perovskite bismuth indate (No. 33)
functional: r²SCAN+rVV10
formation energy: -1.61 eV per atom

monoclinic Rb$_3$AlO$_3$ (No. 12)
functional: DFT-r2SCAN
formation energy: -2.11 eV per atom

orthorhombic LiNi$_2$GaO$_4$ (No. 65)
functional: r²SCAN+U
formation energy: -1.75 eV per atom

monoclinic BaAl$_4$Se$_7$ (No. 7)
functional: DFT-HSE06
formation energy: -1.27 eV per atom

orthorhombic YMgCo$_2$Ni$_2$ (No. 44)
functional: DFT-r2SCAN
formation energy: -0.19 eV per atom

hexagonal CaLaPt$_8$B$_2$ (No. 191)
functional: DFT-r2SCAN
formation energy: -0.85 eV per atom

BaAl2H8 (P4/mnc)
functional: DFT-r2SCAN
formation energy: -0.25 eV per atom

tetragonal Fe$_5$Ga$_2$Si (No. 139)
functional: DFT-r2SCAN
formation energy: -0.12 eV per atom